Calculated properties

With PBE+D3(BJ), we obtain for Nb2Mo2S7Se (P3m1) a ΔHf of -1.05 eV per atom.
With PBEsol, we obtain for RhPt (P4/mmm) ((110) biaxial strain, ε = -1.6%) a mean density of states in a window of roughly ±0.2 eV centred on EF of 1.670 states/eV per atom, a strain energy of 9.492 meV per atom and a mean in-plane stress σ∥ (positive = tensile) of -7.046 GPa.